VASP (PBE) run on +2.5% strained C-terminated 3C-SiC(111) surface functionalized with ⅔ NC and ⅓ P finished: energy change upon grafting = 0.626 eV per site, ionization potential = 9.62 eV, vacuum level relative to the conduction band minimum = 8.42 eV
Our DFT code (LDA) run on (2/3 CN + 1/3 CH₃)/3C-SiC(111) (Si face, ε = −0.5%) finished: energy change upon grafting = 0.161 eV per site, ionization potential = 9.13 eV, vacuum level relative to the conduction band minimum = 7.85 eV
Our DFT code (LDA) run on Si-polar 3C-SiC(111) surface with 2/3 ML of Cl and 1/3 ML of F at a strain of +2.5% finished: energy change upon grafting = -0.850 eV per site, vacuum level relative to the conduction band minimum = 5.86 eV
PBEsol run on ⅔ H + ⅓ I on Si(111) at +2.5% strain finished: energy change upon grafting = -0.264 eV per site
PBEsol run on CN on the C face of 3C-SiC(111) at −1% strain finished: energy change upon grafting = 0.866 eV per site
PBEsol run on ⅔ CF3 + ⅓ As on Ge(111) finished: energy change upon grafting = 0.469 eV per site
PBEsol run on ⅔ CN + ⅓ CF3 on Si(111) at −2% strain finished: energy change upon grafting = 0.386 eV per site
Our DFT code (LDA) run on CN on Si-polar zinc-blende SiC(111) finished: energy change upon grafting = 0.199 eV per site, ionization potential = 10.8 eV, vacuum level relative to the conduction band minimum = 9.49 eV